{"compound": "trizinc tellurate", "space_group": "C2/c, No. 15", "method": "r2SCAN", "elastic constant C11 [GPa]": 220, "elastic constant C12 [GPa]": 103, "elastic constant C13 [GPa]": 104, "elastic constant C22 [GPa]": 261, "elastic constant C23 [GPa]": 114, "elastic constant C33 [GPa]": 253}
{"compound": "CuRh₃Sr₂As₄", "space_group": "P4̄m2, No. 115", "method": "r2SCAN", "unscreened free-carrier plasma energy ħω_p [eV]": 4.30, "minimum unscreened plasma energy over polarizations [eV]": 2.93, "first (lowest) plasmon energy [eV]": 15.74, "Q_LSP (−ε′/ε″) at 633 nm": 0.67, "α_s (opaque sample) [%]": 41, "VLT (10 nm film) [%]": 48}
{"compound": "CuLaCaS₃", "space_group": "Pnma, No. 62", "method": "r2SCAN", "energy above the hull (EAH) [meV/atom]": 25, "E_coh [eV per atom]": 5.06, "volumetric mass density [g/cm³]": 4.41}
{"compound": "C₃₂H₃₂N₂O₂", "space_group": "P1̄, No. 2", "method": "r²SCAN+rVV10", "band gap pressure coefficient [meV/GPa]": -137, "theoretical bandgap volume deformation potential α_V [eV]": 1.49, "theoretical direct-gap volume deformation potential a_V [eV]": 1.46, "bulk modulus [GPa]": 10.8}
{"compound": "La6Sn2AsSe3", "space_group": "C2/m", "method": "r²SCAN+rVV10", "CIELAB lightness L*": 63, "a*": -2, "b*": -2, "C* value in CIELAB color space": 2}
{"compound": "CsKPuF6", "space_group": "P-31c", "method": "r²SCAN+U", "fully spin-polarised energy range at the top of the valence band [eV]": 2.12, "width of the fully spin-polarized energy window above the CBM [eV]": 0.99}
{"compound": "Ga₂Au₂Y", "space_group": "I4/mmm, No. 139", "method": "r2SCAN", "V/N [Å^3/atom]": 19.7}
{"compound": "Co₂ErSi₂", "space_group": "I4/mmm, No. 139", "method": "r2SCAN", "enthalpy of formation [eV per atom]": -0.78}